{"formula": "ordered Al1.5Ga0.5CO", "sg": "Fmm2", "case": "+0.8% uniaxial strain parallel to [010]", "xc": "r²SCAN", "lowest optical phonon at the zone centre (negative if imaginary) [cm⁻¹]": 161.8, "mean electronic relative permittivity": 5.242, "long-wavelength refractive index (mean over directions)": 2.289}
{"formula": "Al2TaC3", "sg": "P-3m1", "xc": "HSE06", "volume [Å³ per atom]": 10}